Simulation summary

At the GGA-PBE level, a (0001) slab of hcp Cs (8.8 Å slab) shows a surface energy of 0.1 J/m2. According to PET-OMAD-S (machine-learned potential), a (10-10) slab of w-AlN (8.1 Å slab) has a surface energy of 2.2 J/m2. At the MACE-MPA-0 (machine-learned potential) level, a (11-20) slab of rhombohedral Ti2CO in R-3m (9.0 Å slab) shows a surface energy of 2.7 J/m2. According to PW91, a (010) slab of orthorhombic SnGeO4 in Cmmm (6.6 Å slab) (remark: doubtful: it includes the strain energy of another functional's geometry) has a surface energy of 0.8 J/m2. According to SevenNet-0 (machine-learned potential), a (001) slab of rutile VO2 (5.6 Å slab) has a surface energy of 1.0 J/m2. According to MS2, the (110) surface of zinc-blende GaP in F-43m (11.5 Å film) (remark: doubtful: it includes the strain energy of another functional's geometry) has a surface energy of 0.9 J/m2. In the lab, it shows a surface energy of 1.9 J/m² (zinc-blende, (110) face). According to GGA-PBEsol, the (001) surface of Ta3Ge4Si2 in C2 (20.0 Å film) has a surface energy of 2.3 J/m2. At the WC level, a (110) slab of β-Sn in I41/amd (10.5 Å slab) (remark: doubtful: it includes the strain energy of another functional's geometry) shows a surface energy of 0.6 J/m2. In the lab, Sn (I41/amd) shows a mean surface energy of 0.68 J/m² (solid at melting point). At the GGA-PBE level, a (11-20) slab of trigonal NiCuAl3 in P3m1 (8.2 Å slab) shows a surface energy of 1.3 J/m2. At the GGA-PBEsol level, the (001) surface of Cu2S in P43212 (10.4 Å film) shows a surface energy of 0.6 J/m2. According to r²SCAN, a (10-11) slab of rhombohedral Ni3S2 in R32 (12.2 Å slab) (remark: doubtful: it includes the strain energy of another functional's geometry) has a surface energy of 0.8 J/m2. At the WC level, a (10-10) slab of hcp Cu in P63/mmc (10.9 Å slab) (remark: doubtful: it includes the strain energy of another functional's geometry) shows a surface energy of 1.7 J/m2. As measured, Cu (Fm-3m) has a mean surface energy of 1.65 J/m². According to EAM (force field), a (110) slab of tetragonal FeCo4 in I4/mmm (3.5 Å slab) has a surface energy of 2.0 J/m2. At the GGA-PBEsol level, the (001) surface of Ru in Fm-3m (15.1 Å film) shows a surface energy of 3.5 J/m2. At the EAM (force field) level, a (001) slab of monoclinic WMo in P21/m (5.1 Å slab) shows a surface energy of 3.1 J/m2. According to LDA, the (010) surface of Al6As4SbP in Cm (12.3 Å film) (remark: doubtful: it includes the strain energy of another functional's geometry) has a surface energy of 0.9 J/m2. At the GGA-PBEsol level, a (101) slab of tetragonal ZrGeSb in P4/nmm (13.8 Å slab) shows a surface energy of 1.4 J/m2. At the r2SCAN+rVV10 level, a (010) slab of orthorhombic NiSi in Pmmn (8.1 Å slab) (remark: doubtful: it includes the strain energy of another functional's geometry) shows a surface energy of 2.0 J/m2. At the PET-MAD-S 1.6 (machine-learned potential) level, a (001) slab of cubic PdAs2 in Pa-3 (12.2 Å slab) shows a surface energy of 0.9 J/m2. At the GGA-PBE level, the (100) surface of IrCo2Ni in P21/m (10.3 Å film) shows a surface energy of 2.5 J/m2. According to PET-OMat-S (machine-learned potential), the (010) surface of TiMo in Cmmm (11.6 Å film) has a surface energy of 1.9 J/m2. At the GGA-PBEsol level, a (100) slab of rutile-type WO2 (7.4 Å slab) shows a surface energy of 1.9 J/m2. According to GGA-PBEsol, a (11-20) slab of hexagonal WMoN2 in P-6m2 (7.1 Å slab) has a surface energy of 2.3 J/m2. At the GGA-PBEsol level, a (010) slab of orthorhombic Al2InGaTe3Se in Immm (14.6 Å slab) shows a surface energy of 0.3 J/m2. At the PW91 level, a (001) slab of pyrite-type OsSe2 (8.9 Å slab) (remark: doubtful: it includes the strain energy of another functional's geometry) shows a surface energy of 1.2 J/m2. At the r2SCAN+rVV10 level, a (11-20) slab of trigonal MgCdS2 in P3m1 (6.1 Å slab) shows a surface energy of 0.7 J/m2. According to EAM (force field), the (0001) surface of dhcp Al in P63/mmc (4.7 Å film) has a surface energy of 0.6 J/m2. In experiments on Al (phase not stated), the mean surface energy is 1.08 J/m² (at melting point). According to GGA-PBEsol, a (10-10) slab of trigonal MnCoS2 in P-3m1 (5.7 Å slab) has a surface energy of 0.6 J/m2. According to PW91, the (010) surface of SnGe2SeTe2 in Cm (4.2 Å film) (remark: doubtful: it includes the strain energy of another functional's geometry) has a surface energy of 0.2 J/m2. At the GGA-PBE level, a (110) slab of tetragonal Ti2CoAl3 in P4mm (4.1 Å slab) (remark: doubtful: it includes the strain energy of another functional's geometry) shows a surface energy of 1.7 J/m2. According to LDA, the (11-20) surface of alpha-Zr in P63/mmc (4.8 Å film) (remark: doubtful: it includes the strain energy of another functional's geometry) has a surface energy of 1.9 J/m2. In experiments on Zr (α (hcp), P63/mmc), the mean surface energy is 1.9 J/m². According to PW91, a (10-11) slab of rhombohedral In in R-3m (11.5 Å slab) (remark: doubtful: it includes the strain energy of another functional's geometry) has a surface energy of 0.3 J/m2. Experiment gives In (I4/mmm) a mean surface energy of 0.63 J/m² (generally measured just below the melting point).